Calculated properties

Pt_Ti in rutile (TiO2) (charge +2, spin 1, about C1 symmetry, nucleus: O with 1 Pt at 1.91 Å and 2 Ti at 2.14 to 2.16 Å, with the most spin, mean of 2 alike) was studied in DFT-HSE06, where its p-orbital spin population in the atom's PAW sphere equals 0.513 electrons.